Calculated properties

## otherwise H-terminated Ge(001)-(2×1), reaction Ga(CH3)3(g) → Ga(CH3)2* + CH3* (dissociative adsorption) at the two atoms of one dimer (bare Ge and bare Ge), surface supercell of 2.56 nm²
r2SCAN+rVV10 results
remark: this method missed its lab check on barriers; no saddle was found; the barrier from the intact adsorbed state is unknown
activation barrier from the start of the path: 0.00 eV